DFT results

crystal & symmetry & system & method & thermoelectric power for 10²¹ electrons/cm³ at 600 K assuming a constant relaxation time [μV/K] & inertial (conductivity) effective mass at 10²¹ electrons/cm³ and 600 K [m_e] & n-type Fermi surface complexity factor N$_{v}$*K* (10²¹ cm⁻³, 600 K) & peak thermoelectric power factor (PF) for electrons at 600 K with a constant relaxation time of 10 fs [μW/(cm K²)] & doping-optimised n-type power factor along the most favourable axis at 600 K for a 10 fs scattering time [μW/(cm K²)] & peak σS² along the most favorable axis relative to σS² along the least favorable axis at equal n-type doping (600 K) \\
\hline
2H-CuAlO2 & P63/mmc & temperature: 600, bands: hse06, doping: 21 & Boltzmann transport at a constant relaxation time (r²SCAN's bands fitted to HSE06's, with spin-orbit coupling) & -108 & 0.83 & 3.7 & 39.7 & 61.3 & 2.1 \\
TiNb$_{2}$SbTe$_{6}$ & Fmm2 & temperature: 600, bands: hse06, doping: 21 & Boltzmann transport at a constant relaxation time (r²SCAN's bands fitted to HSE06's, with spin-orbit coupling) & -52 & 1.25 & 0.6 & 18.6 & 20.0 & 1.3 \\
copper(I) vanadate & I-42m & temperature: 600, bands: hse06, doping: 21 & Boltzmann transport at a constant relaxation time (r²SCAN's bands fitted to HSE06's, with spin-orbit coupling) & -133 & 1.89 & 1.6 & 26.2 & 28.1 & 1.3 \\
CuScSe$_{2}$ & P3m1 & temperature: 600, bands: hse06, doping: 21 & Boltzmann transport at a constant relaxation time (r²SCAN's bands fitted to HSE06's, with spin-orbit coupling) & -131 & 0.92 & 4.6 & 52.9 & 76.7 & 8.9 \\
NaCu$_{3}$O$_{2}$ & Ibam & temperature: 600, bands: hse06, doping: 21 & Boltzmann transport at a constant relaxation time (r²SCAN's bands fitted to HSE06's, with spin-orbit coupling) & -79 & 1.09 & 1.4 & 16.9 & 23.4 & 2.0 \\
Mg$_{2}$Ni$_{3}$O$_{8}$ & P6$_{3}$mc & temperature: 600, bands: hse06, doping: 21 & Boltzmann transport at a constant relaxation time (r²SCAN's bands fitted to HSE06's, with spin-orbit coupling) & -144 & 2.18 & 1.5 & 27.2 & 36.0 & 3.6 \\
L21 Fe$_{2}$TiGe & - & temperature: 600, bands: hse06, doping: 21 & Boltzmann transport at a constant relaxation time (r²SCAN's bands fitted to HSE06's, with spin-orbit coupling) & -289 & 3.80 & 4.3 & 62.1 & 62.1 & 1.0 \\
KSn$_{2}$SbSe$_{6}$ & P-31m & temperature: 600, bands: hse06, doping: 21 & Boltzmann transport at a constant relaxation time (r²SCAN's bands fitted to HSE06's, with spin-orbit coupling) & -98 & 0.65 & 4.5 & 51.7 & 76.9 & 54.3 \\
PtAs2 & Pa-3 & temperature: 600, bands: hse06, doping: 21 & Boltzmann transport at a constant relaxation time (r²SCAN's bands fitted to HSE06's, with spin-orbit coupling) & -79 & 0.46 & 5.2 & 27.6 & 27.6 & 1.0 \\
titanium trisulfide & P2$_{1}$/m & temperature: 600, bands: hse06, doping: 21 & Boltzmann transport at a constant relaxation time (r²SCAN's bands fitted to HSE06's, with spin-orbit coupling) & -71 & 1.11 & 1.1 & 15.6 & 40.5 & 44.7 \\
Li$_{3}$Hf$_{5}$Co$_{3}$Ni$_{2}$Ge$_{5}$ & C2 & temperature: 600, bands: hse06, doping: 21 & Boltzmann transport at a constant relaxation time (r²SCAN's bands fitted to HSE06's, with spin-orbit coupling) & -127 & 1.48 & 2.1 & 30.8 & 48.6 & 2.3 \\